WC gives AgBiTe₂ (space group P4/mmm) a density of states within about 0.4 eV of the Fermi energy of 0.491 states/eV per atom.

PBEsol gives MgCdSi₂As₄ (space group Ama2) a density of states within about 0.4 eV of the Fermi energy of 0.193 states/eV per atom and a relative energy vs. I4̄ ordering of 101.6 meV atom⁻¹.

BLYP predicts that Al₂BN₂P (space group P3m1) has a density of states within about 0.4 eV of the Fermi energy of 0.126 states/eV per atom.

r²SCAN predicts that FePt₄PdAs (space group P4/mmm) has a density of states within about 0.4 eV of the Fermi energy of 0.398 states/eV per atom and a maximum local spin moment of 3.609 Bohr magnetons.

BEEF-vdW gives Rh₆CuNiAl₄ (space group I4/mmm) a density of states within about 0.4 eV of the Fermi energy of 0.636 states/eV per atom, a spin polarization near E_F of -24.55 % and a maximum local spin moment of 0.853 Bohr magnetons.

vdW-DF-cx gives Sc8AsP3Te4 (space group R-3m) (on the lattice of Sc8AsP3Se4) a density of states within about 0.4 eV of the Fermi energy of 0.392 states/eV per atom.

PBEsol gives LaZnHfAs₃ (space group P2₁/m) a density of states within about 0.4 eV of the Fermi energy of 0.152 states/eV per atom.

PBEsol gives Nb3Mo13 (space group Amm2) (at 5 GPa) a density of states within about 0.4 eV of the Fermi energy of 0.554 states/eV per atom.

PBEsol gives Sn₂Cr₃S₈ (space group C2/m) a density of states within about 0.4 eV of the Fermi energy of 0.316 states/eV per atom, a spin polarization near E_F of 24.57 % and a maximum local spin moment of 2.503 Bohr magnetons.

PBEsol predicts that PuOs₂ (space group P6₃/mmc) (+0.75% [11̄00]/[112̄0] shear strain) has a density of states within about 0.4 eV of the Fermi energy of 2.175 states/eV per atom, a spin polarization near E_F of 57.25 %, a maximum local spin moment of 4.517 Bohr magnetons, a strain energy per atom of 0.138 meV atom⁻¹ and a shear stress of 0.326 GPa.

r²SCAN predicts that Y₄CoCuPd (space group P2/m) has a density of states within about 0.4 eV of the Fermi energy of 0.715 states/eV per atom, an isotropic shear modulus μ (Hill approximation) of 27.46 GPa, an aggregate Young's modulus Y (VRH) of 72.74 GPa, a polycrystalline Poisson's ratio ν (Hill average) of 0.325, a polycrystalline longitudinal sound velocity of 4.152 km/s and an aggregate shear-wave velocity V_S of 2.116 km/s.

vdW-DF-C09 gives Cu₂GeS₃ (space group Cm) (Cm ordering) a density of states within about 0.4 eV of the Fermi energy of 0.352 states/eV per atom.

HISS predicts that Ag₁₃In₃ (space group Amm2) (uniaxial [100] strain of -1%) has a density of states within about 0.4 eV of the Fermi energy of 0.250 states/eV per atom.

PBEsol gives Ir5Co (space group Amm2) (spins up-up-down-down) a density of states within about 0.4 eV of the Fermi energy of 1.291 states/eV per atom and a maximum local spin moment of 1.100 Bohr magnetons.

r²SCAN gives Sr₈AuN₄ (space group R3̄m) a density of states within about 0.4 eV of the Fermi energy of 0.240 states/eV per atom.

r2SCAN+rVV10 predicts that ZrV₂Se₄Te₂ (space group P3m1) (ferromagnetically ordered) has a density of states within about 0.4 eV of the Fermi energy of 0.588 states/eV per atom, a spin polarization near E_F of 65.46 % and a maximum local spin moment of 1.504 Bohr magnetons.